Calculated properties

At the r2SCAN+rVV10, averaged at 300 K level, Si$_{7}$AsH$_{7}$ (space group #6) shows a mean hole mass of 0.49 mₑ.
When ZrO2 (phase not stated) is measured, the band gap is 5.8 eV (gate oxide). At the r²SCAN level, anatase-type zirconia shows a calculated band gap of 4.49 eV.
According to strained cells' stresses (r2SCAN), PdTaCu$_{3}$Te$_{4}$ (space group #215) (temperature: 300, bands: hse06, carriers: holes, doping: 19) has a longitudinal modulus, as AMSET was given it of 100 GPa.
According to GGA-PBEsol, LiPt (space group P63/mmc) has a phonon-limited resistivity at 300 K along the best direction of 3.28 μΩ cm, a ratio of the highest to the lowest resistivity by direction of 3.49 and a resistivity at 300 K of a square wire 8 nm wide of 7.8 μΩ cm.
At the HSE level, tantalum oxide dichloride (TaOCl$_{2}$) (space group #12) shows a calculated least direct gap of 1.97 eV and a density of 4.82 g/cm³.
At the r²SCAN level, CoLiAs (space group #189) shows a density of 5.89 g/cm³, an energy above competing phases of 96 meV/atom, a cohesive energy of 3.43 eV/atom and a states at Fermi level of 0.41 per eV per atom.
At the r²SCAN level, Al$_{2}$In$_{2}$Ba (space group #139) shows a net moment of 0.00 μB/atom.
At the r2SCAN+rVV10 level, Zr$_{4}$C$_{2}$NH (space group #166) shows a largest atomic moment of 0.09 μB, a magnetisation of 0.06 T, a size of the spin polarisation at Fermi level of 27 % and a lead of parallel spins over the best other order of 5 meV per magnetic atom.
At the r²SCAN level, PdLi$_{4}$H$_{4}$ (space group #139) shows a resistivity at 300 K of a square wire 8 nm wide in r2SCAN of 36.5 μΩ cm.
According to r2SCAN, from the optical spectrum, Zn$_{3}$Mg$_{2}$Li (space group #194) has a plasma energy of the free electrons of 6.44 eV.
According to r2SCAN with independent particles and HSE06's gap, where absorption reaches 1 per μm, SnSr$_{3}$Te$_{4}$ (space group #139) (gap: HSE06, wavelength: 589, thickness: 500) has a photon energy at which absorption reaches 1 per μm of 1.41 eV.
At the r2SCAN+rVV10 level, CuYOSe (space group #129) (remark: without LO-TO splitting) shows a top optical phonon of 535 cm-1.